Within HSE06, Pu2ZnPd3 (R-3m) (remark: doubtful: it includes the strain energy of another functional's geometry) is found to have an alloy formation enthalpy from the Fd-3m parent compounds PuZn2 and PuPd2 of -216.2 meV atom⁻¹.